{"compound": "monoclinic HfO2", "system": "interstitial Li (Li_i), charge 0, spin 1/2, about C1 symmetry, nucleus: Hf with 7 O at 2.05 to 2.26 Å, 5.62 Å from the atom with the most spin", "method": "DD-PBE0 on HSE06 geometries", "remark": "hardly checked against measurements for such a metal; this charge is never the stable one; the orbital term is left out, and may be large; the isotropic part lacks core polarization", "isotropic hyperfine coupling constant of ¹⁷⁷Hf [MHz]": 17.4, "¹⁷⁷Hf anisotropic hyperfine parameter b (A∥ = a + 2b) [MHz]": -0.43}